[RPBE//r2SCAN+rVV10] clean Ge(100)-p(2×2) with buckled dimers, reaction InMe2* → InMe* + Me* (further dissociation; following InMe3 → InMe2* + Me*; the grafted In is bonded to two Ge of the surface), 1.28 nm² slab cell (remark: not checked against measurements): ΔE‡ = 0.37 eV, reverse activation energy = 0.99 eV
[HSE06-D3(BJ)//r2SCAN+rVV10] hydroxyl-terminated hexagonal La₂O₃(0001) with a surface OH density of 10.0 nm⁻², reaction OH* + aniline → NHPh* + H2O (surface group's replacement), 1.20 nm² slab cell (remark: not checked against measurements; a higher saddle may lie on the way; a more strongly bound state lies off this path; the barrier may be largely the molecule's release from another site; the product isn't quite the equation's; the saddle covers only part of the step; the saddle may be that of another motion): activation barrier relative to the adsorbed state = 0.83 eV, overall reaction barrier, maximum energy rise from any state to a subsequent state, including product desorption = 1.41 eV
[r2SCAN+rVV10] (0001) face of beta-Si₃N₄ carrying 6.0 NH₂ and 6.0 NH groups per square nanometer, etch step (*N)2(*NH)Si(CH3) + HF(g) + H2O(g) → (*N)2SiF(CH3)···*NH2 + H2O(g) (HF adding across the Si-N back bond (to *NH), with H2O as the proton's relay), periodic slab with a lateral area of 1.50 nm² (remark: this method missed its lab check on barriers; a proton is already shared or passed in the adsorbed state): activation barrier relative to the adsorbed reactants = 1.35 eV
[RPBE//r2SCAN+rVV10] bare Au(111) facet, reaction WF6 → WF5* + F* (dissociative adsorption), 1.16 nm² slab cell (remark: r2SCAN+rVV10 missed its lab check on barriers): activation barrier relative to the adsorbed state = 2.90 eV, apparent activation energy (TS relative to the separated reactants) = 3.14 eV, energetic span of the reaction path (largest rise from any state to a later one) = 3.14 eV